{"formula": "bare wurtzite ZnO(10-10)", "case": "reaction ZnCl2(NH3)* + NH3(g) → ZnCl2(NH3)2* at a top Zn atom (originally bonded to 3 O), 1.34 nm² cell", "xc": "ωB97M-V//r2SCAN+rVV10", "remark": "not checked against measurements; a state may be metastable", "reaction energy of the ligand's uptake [eV]": -1.26}
{"formula": "m-HfO2(-111), clean surface", "case": "reaction Hf(acnac)2* + Hacnac(g) → Hf(acnac)3* + H* (on O) (acnac = 4-iminopent-2-en-2-olate) at a top Hf atom (originally bonded to 6 O), 1.31 nm² surface cell", "xc": "rev-vdW-DF2//r2SCAN+rVV10", "remark": "not checked against measurements; a state may be metastable; crowded by its periodic images; the last uptake includes an O atom's return to its site", "reaction energy of the ligand's uptake [eV]": -0.50}
{"formula": "α-AlF3(01-12) at its fivefold-coordinated site", "case": "reaction Al(NMe2)* + F* + HNMe2(g) → Al(NMe2)2* + HF(g) at a top Al atom (originally bonded to 5 F), 1.92 nm² surface cell", "xc": "RPBE//r2SCAN+rVV10", "remark": "not checked against measurements; a state may be metastable", "reaction energy of the ligand's uptake [eV]": 1.65}
{"formula": "Ru(0001) surface with an adatom", "case": "reaction Ru(hfac)2* + Hhfac(g) → Ru(hfac)3* + 0.5 H2(g) at the added Ru atom (originally bonded to 3 Ru), 1.57 nm² surface cell", "xc": "RPBE//r2SCAN+rVV10", "remark": "not checked against measurements; crowded by its periodic images; its electronic state is in doubt", "reaction energy of the ligand's uptake [eV]": 0.48}
{"formula": "fluorine-passivated β-Ga2O3(010) with 11.6 fluorine atoms per nm²", "case": "reaction Ga(NMe2)2* + F* + HNMe2(g) → Ga(NMe2)3* + HF(g) at a top Ga atom (originally bonded to 3 F and 2 O), 1.37 nm² surface cell", "xc": "RPBE//r2SCAN+rVV10", "remark": "not checked against measurements; a state may be metastable; the surface is metastable, as it has a lower form", "reaction energy of the ligand's uptake [eV]": 0.48}
{"formula": "β-ZrF4 (100) surface", "case": "reaction ZrBr3* + F* + HBr(g) → ZrBr4* + HF(g) at a top Zr atom (originally bonded to 6 F), 1.54 nm² surface cell", "xc": "rev-vdW-DF2//r2SCAN+rVV10", "remark": "not checked against measurements; a state may be metastable", "reaction energy of the ligand's uptake [eV]": 0.95}
{"formula": "HfF4(100) with a single HfF4 unit added", "case": "reaction HfBr2* + F* + SiBr4(g) → HfBr3* + SiFBr3(g) at the added Hf atom (originally bonded to 6 F), 1.52 nm² surface cell", "xc": "RPBE//r2SCAN+rVV10", "remark": "not checked against measurements", "reaction energy of the ligand's uptake [eV]": -0.05}
{"formula": "amorphous HfO2 with an unpassivated surface", "case": "reaction Hf* + H(Me2amd)(g) → Hf(Me2amd)* + H* (on O) (Me2amd = N,N'-dimethylacetamidinate) at a top Hf atom (originally bonded to 5 O), 1.19 nm² surface cell", "xc": "rev-vdW-DF2//r2SCAN+rVV10", "remark": "not checked against measurements; one patch of a glass that a learned potential made", "reaction energy of the ligand's uptake [eV]": -2.28}
{"formula": "YF3 surface with (010) orientation", "case": "reaction Y(NMe2)* + F* + HNMe2(g) → Y(NMe2)2* + HF(g) at a top Y atom (originally bonded to 8 F), 1.66 nm² surface cell", "xc": "r2SCAN+rVV10", "remark": "not checked against measurements; a state may be metastable", "reaction energy of the ligand's uptake [eV]": 1.52}
{"formula": "fluorinated α-Al2O3(0001) with 15.3 F/nm²", "case": "reaction Al* + F* + HBr(g) → AlBr* + HF(g) at a top Al atom (originally bonded to 3 O and 3 F), 1.37 nm² surface cell", "xc": "RPBE//r2SCAN+rVV10", "remark": "not checked against measurements", "reaction energy of the ligand's uptake [eV]": 1.62}
{"formula": "β-ZrF4(100)", "case": "reaction Zr* + F* + CH4(g) → Zr(CH3)* + HF(g) at a top Zr atom (originally bonded to 6 F), 1.54 nm² cell", "xc": "RPBE//r2SCAN+rVV10", "remark": "not checked against measurements", "reaction energy of the ligand's uptake [eV]": 2.50}
{"formula": "clean MgO(100)", "case": "reaction Mg* + Htfac(g) → Mg(tfac)* + H* (on O) (tfac = trifluoroacetylacetonate) at a top Mg atom (originally bonded to 5 O), 1.41 nm² surface cell", "xc": "RPBE//r2SCAN+rVV10", "remark": "not checked against measurements", "reaction energy of the ligand's uptake [eV]": -0.05}
{"formula": "InF3 surface with (01-12) orientation", "case": "reaction In* + F* + CH3OH(g) → In(OCH3)* + HF(g) at a top In atom (originally bonded to 6 F), 1.17 nm² surface cell", "xc": "HSE06-D3(BJ)//r2SCAN+rVV10", "remark": "not checked against measurements", "reaction energy of the ligand's uptake [eV]": 0.09}
{"formula": "fluorinated rutile SnO2(110), with 9.3 F per nm²", "case": "reaction Sn(acac)2* + F* + Sn(acac)2(g) → Sn(acac)3* + SnF(acac)(g) at a top Sn atom (originally bonded to 5 O and 1 F), 1.29 nm² cell", "xc": "RPBE//r2SCAN+rVV10", "remark": "not checked against measurements; a state may be metastable; crowded by its periodic images; sensitive to the slab's thickness", "reaction energy of the ligand's uptake [eV]": 0.05}
{"formula": "α-cristobalite SiO2(101) with 4.9 F atoms per nm²", "case": "reaction Si* + F* + Ga(NMe2)3(g) → Si(NMe2)* + GaF(NMe2)2(g) at a top Si atom (originally bonded to 3 O and 1 F), 1.63 nm² surface cell", "xc": "ωB97M-V//r2SCAN+rVV10", "remark": "not checked against measurements", "reaction energy of the ligand's uptake [eV]": -0.10}
{"formula": "amorphous AlOF", "case": "reaction AlBr2* + F* + HBr(g) → AlBr3* + HF(g) at a top Al atom (originally bonded to 4 F and 2 O), in a rebuilt form of the surface, 1.39 nm² cell", "xc": "r2SCAN+rVV10", "remark": "not checked against measurements; a state may be metastable; one site of one small amorphous model", "reaction energy of the ligand's uptake [eV]": 1.01}
{"formula": "fluorinated m-ZrO2(-111) with 18.0 F/nm²", "case": "reaction Zr* + pyridine(g) → Zr(py)* (py = pyridine) at a top Zr atom (originally bonded to already come out onto the surface, 6.4 Å from its site, and has 6 F), on a reconstructed surface, cell area 1.33 nm²", "xc": "ωB97M-V//r2SCAN+rVV10", "remark": "not checked against measurements; includes a rearrangement of the surface; the surface has many rebuilt forms, and lower ones may exist; the surface is metastable, as it has a lower form", "reaction energy of the ligand's uptake [eV]": -1.82}
{"formula": "uncovered (110) surface of TiO2 in the rutile structure", "case": "reaction Ti(acac)3* + Hacac(g) → Ti(acac)4* + H* (on O) at a top Ti atom (originally bonded to 5 O), 1.15 nm² surface cell", "xc": "HSE06-D3(BJ)//r2SCAN+rVV10", "remark": "not checked against measurements; a state may be metastable; crowded by its periodic images; sensitive to the slab's thickness", "reaction energy of the ligand's uptake [eV]": -0.14}
{"formula": "MgCl2 surface with (10-14) orientation", "case": "reaction Mg(NMe3)* + NMe3(g) → Mg(NMe3)2* at a top Mg atom (originally bonded to 5 Cl), 1.56 nm² surface cell", "xc": "ωB97M-V//r2SCAN+rVV10", "remark": "not checked against measurements; a state may be metastable", "reaction energy of the ligand's uptake [eV]": -0.30}
{"formula": "LiF surface with (100) orientation", "case": "reaction Li* + F* + CH4(g) → Li(CH3)* + HF(g) at a top Li atom (originally bonded to 5 F), 1.18 nm² surface cell", "xc": "HSE06-D3(BJ)//r2SCAN+rVV10", "remark": "not checked against measurements", "reaction energy of the ligand's uptake [eV]": 3.46}
{"formula": "ZnF2 surface with (110) orientation", "case": "reaction Zn(NH3)* + NH3(g) → Zn(NH3)2* at a top Zn atom (originally bonded to 5 F), 1.65 nm² surface cell", "xc": "ωB97M-V//r2SCAN+rVV10", "remark": "not checked against measurements; a state may be metastable", "reaction energy of the ligand's uptake [eV]": -0.29}